DFT results

When a sheet of ordered InTe₀.₅Se₀.₅ in P3m1 (N = 2 layers) is calculated with r2SCAN+D3(BJ), the electron affinity is 4.20 eV.